Calculated properties

We ran HSE06 hybrid DFT on Mg<sub>4</sub>Cd<sub>3</sub>S<sub>6</sub>Se (space group R3m) and found that its theoretical minimum direct energy gap is 2.974 eV.
When AlB<sub>2</sub>N<sub>3</sub> (space group Imm2) is calculated with r2SCAN0, the theoretical minimum direct energy gap is 5.880 eV.